{"compound": "MgMn4S8", "space_group": "R-3m", "method": "DFT (r2SCAN)", "mean Bader charge (Mg) [e]": 1.70, "mean Bader charge (Mn) [e]": 1.35, "mean Bader charge (S) [e]": -0.88}
{"compound": "K3NaSe2", "space_group": "Ibam", "method": "r²SCAN+rVV10 shifted to the HSE06 gap", "onset of direct absorption at 1 per μm [eV]": 3.01, "calculated onset above band gap [eV]": 0.05, "onset of direct absorption at 10 per μm [eV]": 3.80, "direct absorption at 589 nm [per μm]": 0.00, "efficiency of an ideal solar cell 0.5 μm thick by direct absorption [%]": 4.4}